Zr5TiN6 (#47) by DFT (PBE) -> density of states within about 0.4 eV of the Fermi level 0.357 states/eV per atom
CoPtGeSi(001) surface (#4), 5.5 Å film by DFT (PBEsol) -> density of states within about 0.2 eV of the Fermi level 0.576 states/eV per atom
Hf3ZrO8 (#121), Li_i^{0} defect, 24-atom cell, from the pure elements by MACE-MPA-0+D3(BJ) (machine-learned potential) -> defect formation energy 0.5 eV
InGa3As3Sb(010) surface (#8), 6.3 Å film by DFT (PBEsol) -> theoretical smallest direct gap 0.465 eV